Calculated properties

## (0001)-oriented β-Si$_{3}$N$_{4}$ capped with Cl and NH at respective areal densities of 6.0 and 6.0 per nm², etch step (*N)2(*NH)SiCl + H2O(g) → (*N)2SiCl(OH)···*NH2 (H2O adding across the Si-N back bond (to *NH)), 1.50 nm² slab model
HSE06-D3(BJ)//r2SCAN+rVV10 with a CCSD(T) cluster correction results
remark: r2SCAN+rVV10 missed its lab check on barriers
E(TS) − E(adsorbed reactants): 1.92 eV
E$_{TS}$ (relative to separated reactants): 1.77 eV

## hydroxylated α-quartz SiO$_{2}$(0001) (9.7 geminal silanols/nm²), etch step (*O)2SiCl2 + HCl(g) + H2O(g) → (*O)SiCl3 + *OH + H2O(g) (HCl breaking the Si-O back bond, with H2O as the proton's relay), 1.44 nm² slab model
HSE06-D3(BJ)//r2SCAN+rVV10 with a ωB97M-V cluster correction results
remark: r2SCAN+rVV10 missed its lab check on barriers; a lower path may exist; a proton is already shared or passed in the adsorbed state
E(TS) − E(adsorbed reactants): 2.14 eV

## hydroxylated monoclinic HfO2(-111), with 2.3 terminal OH, 2.3 bridging OH and 2.3 H2O per nm², reaction O-H* + Sn(NMe2)4 → O-Sn(NMe2)3* + HNMe2 (first ligand exchange), 1.31 nm² cell
r2SCAN+rVV10 results
remark: this method missed its lab check on barriers; a barrierless path may exist
surface reaction barrier from the adsorbed reactant, E$_{act}$: 0.08 eV
TS energy vs. separated reactants: -1.32 eV
backward barrier from the adsorbed products: 0.07 eV

## amorphous Si$_{2}$N$_{2}$O with NH$_{2}$, OH and NH surface densities of 1.7, 3.4 and 3.4 nm⁻², respectively, etch step (*N)(*O)2Si(NH2) + HF(g) → (*N)(*O)SiF(NH2) + *OH (HF breaking the Si-O back bond, with a neighbouring group of the surface as the proton's relay), fourfold-coordinated Si, initially 1.63/1.64 Å from its O neighbors and 1.71/1.72 Å from its N neighbors, 1.63 Å bond dissociates, 1.18 nm² simulation cell
r2SCAN+rVV10 results
remark: this method missed its lab check on barriers; its edge-sharing tetrahedra may be unusually reactive; one patch of a glass that a learned potential made; one site of one small amorphous model; the surface is metastable, as it has a lower form
E(TS) − E(adsorbed reactants): 1.75 eV
E$_{TS}$ (relative to separated reactants): 0.76 eV
reverse barrier height: 1.10 eV

## hydroxylated α-Al2O3(0001), with 15.3 bridging OH per nm², reaction O-ZnEt* + H2O → O-Zn(OH)* + C2H6 (co-reactant's ligand exchange; following O-H* + ZnEt2 → O-ZnEt* + C2H6; the grafted Zn is bonded to one O and two OH of the surface), 1.37 nm² cell
RPBE//r2SCAN+rVV10 results
remark: r2SCAN+rVV10 missed its lab check on barriers; the reference surface relaxed to a lower form
E(TS) − E(adsorbed reactants): 1.40 eV
energy of the transition state with respect to the infinitely separated reactants: 1.14 eV
backward activation energy from the adsorbed product complex: 1.69 eV

## H-terminated Ge(111) with one H per top-layer Ge atom, etch step (*Ge)GeH2F + H(g) → *Ge• + GeH3F(g) (H• breaking the last Ge-Ge back bond), A = 1.25 nm² per surface cell
HSE06-D3(BJ)//r2SCAN+rVV10 results
remark: this method missed its lab check on barriers; semilocal DFT tends to lower or remove radicals' barriers
forward activation barrier starting from the adsorbed reactant: 0.18 eV
E$_{TS}$ relative to the separated reactants: 0.17 eV
backward barrier from the adsorbed product state: 1.30 eV
overall barrier including desorption (largest rise from any state to a later one): 0.30 eV

## hydroxylated monoclinic ZrO$_{2}$($\bar{1}$11) with 4.5 bridging OH/nm², reaction O-H* + Ta(NtBu)(NEt2)3 → O-Ta(NtBu)(NEt2)2* + HNEt2 (first ligand exchange), lateral cell area of 1.33 nm²
RPBE//r2SCAN+rVV10 results
remark: r2SCAN+rVV10 missed its lab check on barriers; a barrierless path may exist
surface reaction barrier from the adsorbed reactant, E$_{act}$: -0.06 eV
TS energy vs. separated reactants: 1.98 eV
backward barrier from the adsorbed products: 0.92 eV
overall energy barrier including desorption (largest rise from any state to a later one): 2.04 eV

## clean β2(2×4)-reconstructed InAs(001), reaction Al(CH3)3(g) → Al(CH3)2* + CH3* (dissociative adsorption; Al(CH3)2 goes to the As atom and CH3 to the In atom) at a threefold atom at the trench's edge and the dimer atom that it bears (bare In and bare As), lateral cell area of 2.96 nm²
RPBE//r2SCAN+rVV10 results
remark: r2SCAN+rVV10 missed its lab check on barriers
surface reaction barrier from the adsorbed reactant, E$_{act}$: 0.07 eV
TS energy vs. separated reactants: 0.09 eV
activation energy of the reverse reaction: 0.11 eV

## H-terminated Si(100)-(2×1), one H per dimer atom, etch step (*Si)2(*SiH)SiCl + Cl(g) → (*Si)(*SiH)SiCl2 + *Si• (Cl• breaking the Si-Si back bond), A = 1.18 nm² per surface cell
r2SCAN+rVV10 results
remark: this method missed its lab check on barriers; no saddle was found; semilocal DFT tends to lower or remove radicals' barriers
barrier height measured from the initial state of the reaction path: 0.00 eV

## clean (001)-oriented slab of monoclinic WO$_{3}$, etch step *OH + *OH → *O + H2O(g) (H2O forming from OH and a neighbouring OH; once the site has reacted with 2 HF), A = 1.08 nm² per surface cell
r2SCAN+rVV10 results
remark: not checked against measurements; the initial surface may have a lower form
reaction barrier: 0.88 eV
backward barrier from the adsorbed product state: 1.15 eV

## clean (10$\bar{1}$0) facet of wurtzite-phase ZnO, reaction Ta(NMe2)5 → Ta(NMe2)4* + NMe2* (dissociative adsorption), lateral cell area of 1.34 nm²
HSE06-D3(BJ)//r2SCAN+rVV10 results
remark: r2SCAN+rVV10 missed its lab check on barriers; a lower path may exist; crowded by its periodic images
surface reaction barrier from the adsorbed reactant, E$_{act}$: 0.52 eV
TS energy vs. separated reactants: -1.89 eV
activation energy of the reverse reaction: 1.12 eV
energetic span δE, max(E$_{j}$ − E$_{i}$) with state j after state i: 0.52 eV

## clean (100) surface of Cu, reaction MoCl5 → MoCl4* + Cl* (dissociative adsorption), lateral cell area of 1.01 nm²
r2SCAN+rVV10 results
remark: this method missed its lab check on barriers; the saddle may be that of another motion
surface reaction barrier from the adsorbed reactant, E$_{act}$: 0.25 eV
TS energy vs. separated reactants: -4.20 eV
activation energy of the reverse reaction: 0.71 eV

## clean (111) surface of Al, reaction Ti(NMe2)3* → Ti(NMe2)2* + NMe2* (further dissociation; following Ti(NMe2)4 → Ti(NMe2)3* + NMe2*; the grafted Ti is bonded to three Al of the surface), lateral cell area of 1.10 nm²
r2SCAN+rVV10 results
remark: not checked against measurements; a structure isn't fully relaxed
energy barrier: 0.86 eV
activation energy of the reverse reaction: 0.05 eV

## amorphous Na2Si2O5, reaction Si-O + HF → Si-F + H-O of one molecule with one Si-O bond, at one 1.67 Å bond picked as typical, with the attacked Si bonded to 4 O, and the leaving O to 2 Si at an angle of 128° to the bond
r2SCAN on r2SCAN+rVV10 geometries results
remark: barely checked against measurements; a learned potential made the glass; other bonds change too; probably about 0.2 eV too low, to judge by coupled cluster on molecules; the search is unsure in glasses with a metal; the highest of 2 saddles; includes the molecule's move from another atom, where it may react more easily
activation barrier ΔE‡ referenced to the molecule's most stable precursor state at the bond: 1.67 eV

## Si0.5Ge0.5(100)-(2×1), with one H on each dimer atom, etch step (*Si)GeH3 + *Ge-H → *Si + *Ge + GeH4(g) (GeH4 leaving, with a neighbour's H; once the site has reacted with 2 H2), at the Ge that starts bonded to H at 1.53, H at 1.53, H at 1.54 and Si at 2.40 Å, whose 2.40 Å bond breaks, 1.22 nm² cell
RPBE//r2SCAN+rVV10 results
remark: r2SCAN+rVV10 missed its lab check on barriers; one random arrangement of the alloy
activation energy E$_{a}$: 1.41 eV

## H-covered GaN(0001), reaction N2H4(g) + H* → N2H3* + H2(g) (exchange with a surface group; the molecule's H atom bonds to the surface group's H atom, and the rest of the molecule stays on the surface) at a surface Ga atom, H on three top atoms in four, 1.05 nm² cell
ωB97M-V//r2SCAN+rVV10 results
remark: not checked against measurements
activation barrier from an intermediate: 2.03 eV
TS energy vs. separated reactants: -0.32 eV
reverse reaction barrier measured from an intermediate: 1.26 eV